* gas-phase EI fragmentation pathway RuClBr₃ + e⁻ → RuBr₃ + Cl⁺ + 2e⁻: ωB97M-V//ωB97X-D3(BJ) (remark: not checked against measurements) thermodynamic energy threshold E_thr at 0 K 15.45 eV
* gas-phase dissociative ionization e⁻ + SnMe2(NH2) → SnMe2⁺ + NH2 + 2 e⁻: CCSD(T)//ωB97X-D3(BJ) (remark: not checked against measurements) thermodynamic energy threshold E_thr at 0 K 9.85 eV
* loss of Cl⁻ from GeFCl₃ on gas-phase electron attachment to leave neutral GeFCl₂: ωB97M-V//ωB97X-D3(BJ) (remark: not checked against measurements) thermodynamic energy threshold E_thr at 0 K 0.25 eV
* gas-phase EI fragmentation CoCl₂(OH) + e⁻ → [CoCl(OH)]⁺ + Cl + 2e⁻: r2SCAN-D4//ωB97X-D3(BJ) (remark: not checked against measurements) thermodynamic energy threshold E_thr at 0 K 12.13 eV
* gas-phase EI fragmentation MoFCl₄ + e⁻ → [MoCl₄]⁺ + F + 2e⁻: r2SCAN-D4//ωB97X-D3(BJ) (remark: not checked against measurements) thermodynamic energy threshold E_thr at 0 K 12.20 eV
* the gas-phase dissociative ionization e⁻ + GeBr3I → GeBr2I⁺ + Br + 2 e⁻: CCSD(T)//ωB97X-D3(BJ) (remark: not checked against measurements) thermodynamic energy threshold E_thr at 0 K 10.89 eV
* gas-phase ion-pair formation e⁻ + Ta(NEt)I3 → TaI3⁻ + NEt⁺ (rearranged) + e⁻: PBE0-D3(BJ)//ωB97X-D3(BJ) (remark: not checked against measurements; the double hybrid and the other functionals disagree) thermodynamic energy threshold E_thr at 0 K 11.10 eV
* the gas-phase dissociative electron attachment e⁻ + SnMe2 → SnMe⁻ + CH3: B2GP-PLYP-D3(BJ)//ωB97X-D3(BJ) (remark: not checked against measurements) thermodynamic energy threshold E_thr at 0 K 1.47 eV